DFT results

reaction Co(CO)* → Co* + CO* on Si-terminated CoSi2(111) precovered with 2.7 Co per nm², simulation cell of 1.12 nm² in the surface plane; harmonic transition-state theory on rev-vdW-DF2 (remark: this method missed its lab check on clean surfaces' barriers; only an estimate, as no saddle converged); base-10 logarithm of the forward reaction rate constant in s⁻¹ at 200 °C: 2.1; base-10 logarithm of the forward reaction rate constant in s⁻¹ at 300 °C: 3.8; base-10 logarithm of the forward reaction rate constant in s⁻¹ at 400 °C: 5.0